First-principles data

We ran r²SCAN on Ta2H3(111) in Fdd2, #43 and found that its γ_surf is 0.95 J/m^2.